Simulation summary

Compound; Space group; System; Functional; Remark; Result
MgLa2Pt3Zn4; C222, orthorhombic; Hg_Zn center (site 1 of 3), 1 of 12 replaced; HSE06; -; near-Fermi-level density of states (DOS, window half-width ≈ 0.4 eV) 0.426 states/eV per atom
MgSc2SnSi; Pmc21; -; WC; -; atomic volume 20.5 Å³ per atom
calcium pyroantimonate; Fd-3m, cubic; Bi_Sb center, 1 of 8 replaced; HISS; -; calculated gap between the highest occupied and lowest unoccupied levels 1.639 eV
Sc6PtCu5; Cmmm, orthorhombic; -; PET-OMat-S (machine-learned potential); -; atomic volume 17.3 Å³ per atom
Sc3AsTe; P2_1/m, monoclinic; La_Sc center (12-fold site), 1 of 18 replaced; PBEsol; -; near-Fermi-level density of states (DOS, window half-width ≈ 0.4 eV) 0.848 states/eV per atom
Mn3N; P-6m2, hexagonal; (11-20) face, 6.4 Å thick film; r2SCAN; doubtful; "mean NN distance 2.070 Å; vertical distance between the film's topmost and bottommost nuclei 6.077 Å; minimum distance between any two atoms 1.932 Å"
Zr2PtGe2; C2/m, monoclinic; (001) face, 17.4 Å thick film; r2SCAN; -; "mean NN distance 2.624 Å; vertical distance between the film's topmost and bottommost nuclei 15.97 Å; minimum distance between any two atoms 2.452 Å"
Ca3Ni2Zn2Sb4; P-3m1, trigonal; Zn_Ca^0 center (9-fold site), 33-atom simulation cell, with respect to the elemental phases; PET-OMat-S (machine-learned potential); -; defect formation enthalpy ΔHf 2.36 eV
Ba2PtAuAl4; Amm2, orthorhombic; (010) face, 6.4 Å thick film; HSE06; -; vacuum work function 2.47 eV
CsCuSe4; P2_12_12_1, orthorhombic; -; PBEsol; -; "calculated maximum gap around the Fermi energy 0.752 eV; calculated gap between the highest occupied and lowest unoccupied levels 0.752 eV"
CoPtZn2; Fm-3m, cubic; (110) face, 4.2 Å thick film; HSE06; -; calculated band gap 0.00 eV
dicalcium cuprate; Immm, orthorhombic; La_Ca center, 1 of 10 replaced; r2SCAN+SOC; -; near-Fermi-level density of states (DOS, window half-width ≈ 0.4 eV) 0.173 states/eV per atom